Simulation summary

1. InGa5N5Sb (P3m1): vdW-DF3-opt1 DOS within ~0.4 eV of EF 0.121 states/eV per atom
2. Ga₄HfMo₂Ti₅ (C2/m, No. 12), biaxially strained by +1.6% in the (001) plane: GGA-PBEsol DOS within ~0.4 eV of EF 0.618 states/eV per atom, total energy per atom referenced to zero strain 6.525 meV per atom, mean in-plane stress σ∥ (positive = tensile) 4.082 GPa
3. HfZn₃ (I4/mmm, No. 139): rMS-RPBEl DOS within ~0.4 eV of EF 0.319 states/eV per atom
4. MoPd₂Zn (I4/mmm, No. 139): optB86b-vdW DOS within ~0.4 eV of EF 1.003 states/eV per atom